zinc blende cadmium sulfide [F-43m], Hf_{Cd}, 1 out of 16 by GGA-PBEsol (remark: doubtful: the moment doesn't fit the electron count, so bands are partly filled on this k-mesh) -> net spin magnetisation per cell 0.637 μ_B, largest atomic spin magnetic moment 0.233 μ_B
MgB2C2 [Pnnm], neutral B vacancy, 60-atom cell by GGA-PBEsol (remark: doubtful) -> calculated widest gap in the density of states around E_F 0.566 eV
AuNbS3 [P21/m], isolated sheet, 1L by LDA -> CBM depth below vacuum 5.6 eV
BaCuAg2In [I4mm] by PET-OMat-S (machine-learned potential) -> bulk elastic modulus 47 GPa
Ca2AgGa3Ge4 [P-4m2] by r²SCAN -> average DOS within approximately ±0.4 eV of the Fermi level 0.295 states/eV per atom
SrNiTeO6 [P312] by HSE06 -> a-axis length 4.990 Å, unit cell dimension c 5.465 Å
Mg2SbPO6 [Cmcm] by HSE06 -> V/N 12 Å³ per atom
LiScNiSi [F-43m], neutral Ni vacancy, 32-atom cell, from the pure elements by GGA-PBEsol -> E_f 2.1 eV